Calculations on the tin-boron pair (Sn(Ge)–B(Ge)) in diamond-cubic germanium (at the measured lattice, charge -1, atom: B with 3 Ge at 2.12 Å and 1 Sn at 2.30 Å, part of the defect) with r2SCAN ΔSCF (remark: such values missed their lab check, which had only other elements; one k-point can split like atoms by about 0.3 eV) yield a core-level B 1s binding-energy shift (relative to B on Ge's site at charge -1) of -0.18 eV, an initial-state part of the B 1s shift (relative to B on Ge's site at charge -1) of -0.15 eV and a final-state (screening) part of the B 1s shift (relative to B on Ge's site at charge -1) of -0.03 eV.

Calculations on amorphous In-Sn-Zn oxide (In:Sn:Zn = 3:1:2) with TASK (remark: a learned potential made the glass; not checked against measurements) yield a mean electron effective mass of 0.252 m_e.

Calculations on the hydrogen-hydrogen pair (H(i)–H(i)) in wurtzite aluminum nitride in P63mc (charge -1, spin 1/2, about C3v symmetry, nucleus: H with 3 Al at 2.00 to 2.01 Å, 3 N at 2.14 Å and 1 H at 2.22 Å, part of the defect and with the most spin) with HSE06 (remark: this charge is never the stable one) yield a principal ¹H hyperfine value (smallest in size) of 1089 MHz, a principal ¹H hyperfine value (middle in size) of 1089 MHz and a principal ¹H hyperfine value (largest in size) of 1094 MHz.

Calculations on Cu on the Al site at the coincidence interface between Al3Sc(111) and Ta-terminated TaN(0001) in the WC structure (1 solute per 0.87 nm², 1:4 surface unit cell match, twist angle 0°, TaN strain -1.6% and -1.6%) with r2SCAN (remark: this method missed its lab check; an idealized interface, with no sites tried inside the TaN; the host has moments that may be an artifact; the conductor would break within itself first) yield a Rice-Wang change in the work of separation per solute atom (negative if embrittling) (solute on the Al3Sc fracture surface) of 0.18 eV and a change in the work of separation per area (solute on the Al3Sc fracture surface) of 0.03 J/m².

With r2SCAN+rVV10, we obtain for the reaction Si-H* + MoOCl4 → Si-Cl* + MoHOCl3 on hydrogen-terminated 4H-SiC(0001) surface with one H bonded to each topmost Si (0.98 nm² supercell) (remark: this method missed its lab check on barriers; on the hexagonally stacked one of this polytype's two terraces) a transition-state energy (relative to the separated reactants) of 1.49 eV.

With B2GP-PLYP-D3(BJ)//ωB97X-D3(BJ), we obtain for the gas-phase dissociative electron attachment e⁻ + Mg(thd)2 → Mg(thd)⁻ + thd (thd: 2,2,6,6-tetramethyl-3,5-heptanedionato) (remark: not checked against measurements) a thermochemical threshold energy at 0 K of 5.10 eV.

With RPBE, we obtain for aluminum-site cobalt (Co(Al)) in CuAl intermetallic in C2/m (Al 4i site having Cu as its 1NN at 2.50 Å, cell setting with β = 125°) a local magnetic moment of the Co defect atom along the cell's of 1.55 μB.

With ωB97M-V without VV10//ωB97X-D3(BJ), we obtain for gaseous MoSF3 (name: trifluorosulfidomolybdenum) a dipole moment of 0.39 D.

With PBEsol on r2SCAN+rVV10 geometries, we obtain for Ta in place of Al at the 180° domain wall on (10-10) in wurtzite AlN (the zigzag inversion boundary IDB*, charge +2, one defect per 93 Å² of wall, wall moving held flat) (remark: not checked against measurements) a barrier for the same area of wall without the defect of 2.868 eV.

With r2SCAN+rVV10, we obtain for the reaction SiCl2(g) → SiCl2* (addition to dangling bonds; the Si atom bridges the two sites) at the two atoms of one dimer (bare Si and bare Si) on hydrogen-passivated (2×1) reconstruction of the silicon (001) surface, outside the reaction site (2.36 nm² surface cell) (remark: this method missed its lab check on barriers; a lower path may exist) an activation barrier (from the adsorbed state) of 0.75 eV, a transition-state energy (relative to the separated reactants) of -1.33 eV and a reverse barrier of 1.51 eV.

With ωB97M-V/SMD//B3LYP-D4, we obtain for the first intermediate in the aqueous cleavage of the Ga-O bond of GaF2(H2O)-OGa(OH)2(H2O) (a cluster model of Ga2O3) by HF2⁻ (3 further explicit waters, etchant at 1 mol/L, a path on which the metal first binds the new group; at this point: with the bond whole and a new group other than water on the metal) a Ga-O Wiberg bond order (bond to the leaving group) of 0.38, an intrinsic atomic orbital charge on the central Ga of 1.36 e and an intrinsic atomic orbital charge on the leaving O of -0.83 e.

Calculations on the gas-phase dissociation CoCp(N2)⁺ → Co(N2)⁺ + Cp with ωB97M-V//ωB97X-D3(BJ) (remark: not checked against measurements) yield a dissociation energy at 0 K of 3.41 eV.

Calculations on an O atom (bonded to 1 In and 3 Zn at 1.99 to 2.20 Å) in a-InZnO (In:Zn = 1:2) (pristine, quenched model 2) with LAK on r2SCAN geometries (remark: such values missed their lab check; a learned potential made the glass) yield a quadrupole coupling C_Q of ¹⁷O of -3.14 MHz.

With binary-encounter-Bethe (BEB) theory on Hartree-Fock orbitals with an ωB97M-V threshold, we obtain for gaseous COCl2 (name: carbonyl chloride) (remark: not checked against measurements) a total electron-impact ionization cross section at 12 eV of 0.0195 Å², a total electron-impact ionization cross section at 15 eV of 0.590 Å², a total electron-impact ionization cross section at 20 eV of 2.26 Å², a total electron-impact ionization cross section at 30 eV of 5.03 Å², a total electron-impact ionization cross section at 50 eV of 7.57 Å² and a total electron-impact ionization cross section at 70 eV of 8.28 Å².

Calculations on an O atom (bonded to 1 In, 1 Ga and 1 Zn; 3.25 Å from the defect) at an O vacancy (charge 0; the missing O was bonded to 1 In, 1 Ga and 2 Zn; nearest metals Zn at 1.5 Å, Ga at 2.0 Å, Zn at 2.3 Å, In at 2.9 Å and Ga at 3.3 Å) in amorphous InGaZnO4 (a-InGaZnO4) with LAK on r2SCAN geometries (remark: such values missed their lab check; a learned potential made the glass) yield a quadrupole coupling C_Q of ¹⁷O of 4.76 MHz.

With r2SCAN+rVV10, we obtain for the reaction Si-O + HF → Si-F + H-O of one molecule with one Si-O bond in amorphous SiOCN with 11% H (modelled as Si40O40N18C10H14) (at one 1.62 Å bond picked as typical, with the attacked Si bonded to 3 O and 1 N, and the leaving O to 2 Si at an angle of 120° to the bond) (remark: the glass is a bond-switching model; the attacked bond doesn't fully break; a higher saddle may lie on the way) a calculated gap of the cell at Γ (at the transition state) of 4.90 eV.